Calculated properties

Crystal, Space group, Case, Method, Remark, Result, lab value
ZnHfMoO6, P-1, -, DFT (r2SCAN), -, calculated least direct gap 2.61 eV, -
Ta3SiBi2, P1, no spin, r²SCAN+rVV10, -, volume 23.1 Å³ per atom, -
BiTa2S7, P21/m, -, r²SCAN+rVV10, -, density 6.27 g/cm³; energy above competing phases 62 meV/atom; cohesive energy 4.89 eV/atom; states at Fermi level 0.15 per eV per atom, -
LaNbS4, P-1, -, r²SCAN+rVV10, -, volume 21.5 Å³ per atom, -
CsFeSe2, C2/c, -, DFT (r2SCAN), -, density 4.33 g/cm³; energy above competing phases -64 meV/atom; cohesive energy 3.59 eV/atom, -
Fe2TaSn, Fm-3m, -, DFT (r2SCAN), -, formation energy -0.01 eV per atom, -
Co2AlGe, Fm-3m, -, DFT (r2SCAN), -, volume 11.5 Å³ per atom, -
Li3In2Se4F, I-4m2, -, DFT (r2SCAN), -, density 4.39 g/cm³; energy above competing phases 72 meV/atom; cohesive energy 3.46 eV/atom, -
Sc3ZrN, P2/m, -, DFT (r2SCAN), the magnetic order is undecided, largest atomic moment 0.47 μB; magnetisation 0.12 T; size of the spin polarisation at Fermi level 12 %; lead of parallel spins over the best other order 0.0 meV per magnetic atom, -
Cd4TeSe3, R3m, -, r²SCAN+rVV10, -, shear modulus 14 GPa; Young's modulus 39 GPa, -
MoCuSi2, C2/c, -, DFT (r2SCAN), -, volume 13.0 Å³ per atom, -
GeWTe3, Pnma, -, r²SCAN+rVV10, -, formation energy 0.01 eV per atom, -
Tl2YCuSe3, P63/mmc, -, r²SCAN+rVV10, -, calculated band gap 0.69 eV, -
GaRuO4, Pnc2, -, DFT (r2SCAN), -, calculated band gap 0.49 eV, -
As2Te3, R3c, start: HSE06, G₀W₀@HSE06 with spin-orbit coupling, -, calculated band gap 1.60 eV, As2Te3 (C2/m): band gap 1.0 eV (298 K)
NaNi4O8, C2/m, -, DFT (r2SCAN), the magnetic order is undecided, largest atomic moment 0.31 μB; magnetisation 0.10 T; size of the spin polarisation at Fermi level 100 %; lead of parallel spins over the best other order 3.8 meV per magnetic atom, -
MnAlO3, Pnma, -, hybrid DFT (HSE06), -, formation energy -2.48 eV per atom, -
FrRbKAs, F-43m, -, hybrid DFT (HSE06), -, calculated band gap 1.03 eV, -
tetragonal barium acetylide, -, -, the RPA on formation and cohesion (on r²SCAN's orbitals), -, formation energy by the RPA -0.19 eV per atom; cohesive energy by the RPA 5.53 eV per atom, formation enthalpy -74.057 kJ/mol (298 K)
chalcopyrite copper gallium selenide, -, -, r²SCAN+rVV10, -, bulk modulus 73 GPa, bulk modulus 71 GPa (chalcopyrite)
BiSb, R3m, no spin, r²SCAN+rVV10, -, formation energy -0.01 eV per atom, -
Hg2SnS4, P-42m, -, r²SCAN+rVV10, -, density 6.00 g/cm³; energy above competing phases 65 meV/atom; cohesive energy 2.76 eV/atom, -
HfN2, I4/mcm, -, DFT (r2SCAN), -, bulk modulus 295 GPa, -
TaFeAl2, Pnma, -, DFT (r2SCAN), -, magnetic moment 0.00 μB per atom, -